{"formula": "β-Si3N4(0001) surface with 6.0 NH2 and 6.0 NH groups per nm²", "case": "N atom (in C8H21N3Ta; bonded to 2 H and Ta) of the adsorbed product of the step N-Ta(NtBu)(NEt2)2* + NH3 → N-Ta(NtBu)(NH2)(NEt2)* + HNEt2 (earlier: Ta(NtBu)(NEt2)3 binds at N-H and loses NEt2 as HNEt2), coverage 0.67 × 10¹⁴ cm⁻²", "xc": "r2SCAN ΔSCF on r2SCAN+rVV10 geometries", "remark": "its lab check passed, but had no case like this; the product may have lower forms", "E_B(N 1s) (adsorbate-free surface E_vac = 0, calibrated to one experimental line) [eV]": 402.52, "ΔBE(N 1s) vs. the substrate peak [eV]": 2.10, "initial-state N 1s chemical shift referenced to the substrate signal [eV]": 1.35, "final-state relaxation term in BE(N 1s) − BE(substrate N 1s) [eV]": 0.75}